{"formula": "the gas-phase protolysis MnCp2 + CH3CH2OH → Mn(CH3CH2O)Cp + CpH", "xc": "ωB97X-D3(BJ)", "separation between the H and O atoms of the second reactant's reacting bond [angstrom]": 0.96, "Mayer bond order in reactant 2 of the H–O bond involved in the reaction": 0.98}
{"formula": "homogeneous gas-phase protolytic reaction between RuCl₄ and H₂O₂ producing Ru(OOH)Cl₃ and HCl", "xc": "ωB97X-D3(BJ)", "separation between the H and O atoms of the second reactant's reacting bond [angstrom]": 0.97, "Mayer bond order in reactant 2 of the H–O bond involved in the reaction": 0.98}